Simulation summary

Q: What does HSE give for a Ru_i center in ordered Ga0.75Al0.25P (P-43m, No. 215) (ordered phase of the alloy) (remark: a lower state may be missing; this method missed its lab check)?
A: The highest thermodynamically stable charge state is 2 e.